- Cd3Te2Se in Cmc2_1: PBEsol+D3(BJ) energy of mixing from CdSe and CdTe in the P63mc structure 3.556 meV/atom